[VASP (LAK)] cation-first junction between Al3GaAs4 and underlying GaAs held at +0% strain (remark: positive if it keeps its carrier in the second material): valence-band offset ΔEv = 0.441 eV, conduction band edge discontinuity at the interface = 0.00474 eV
[VASP (PBE)] In2PAs on Al3GaSb4 at −1% strain, cation first (remark: positive if it keeps its carrier in the second material): valence-band offset ΔEv = 0.392 eV, conduction band edge discontinuity at the interface = -0.718 eV
[HSE06 with PBE spin-orbit shift and PBE potential alignment] SiGe3 on SiGe at +2.2% strain, with Ga–Sb pairs (remark: positive if it keeps its carrier in the second material): valence-band offset ΔEv = 0.429 eV, conduction band edge discontinuity at the interface = -0.338 eV
[VASP (PBE)] cation-first junction between In4P3As and underlying Ga3InAs3Sb held at +0.5% strain (remark: positive if it keeps its carrier in the second material): valence-band offset ΔEv = 0.483 eV, conduction band edge discontinuity at the interface = 0.301 eV
[HSE06 with PBE spin-orbit shift and PBE potential alignment] cation-first junction between ZnCd3S2Te2 and underlying GaSb held at +0% strain (remark: positive if it keeps its carrier in the second material): valence-band offset ΔEv = 1.22 eV, conduction band edge discontinuity at the interface = -0.581 eV
[VASP (LAK)] cation-first junction between AlSb and underlying GaInPSb held at +0% strain (remark: positive if it keeps its carrier in the second material): valence-band offset ΔEv = -0.00234 eV, conduction band edge discontinuity at the interface = 0.760 eV
[VASP (PBE)] cation-first junction between AlGaP2 and underlying GaInAs2 held at −1% strain (remark: positive if it keeps its carrier in the second material): valence-band offset ΔEv = 0.389 eV, conduction band edge discontinuity at the interface = 0.522 eV
[VASP (PBE)] GaIn3As2Sb2 on InAs at +0% strain, cation first (remark: positive if it keeps its carrier in the second material): valence-band offset ΔEv = -0.343 eV, conduction band edge discontinuity at the interface = 0.142 eV